First-principles data

Calculations on AuCuSn2 [#164] with PET-MAD-S 1.6 (machine-learned potential) yield a B_0 of 82 GPa.
Calculations on ScPb2NbO6 [Amm2] with SevenNet-l3i5 (machine-learned potential) yield a B_0 of 93 GPa.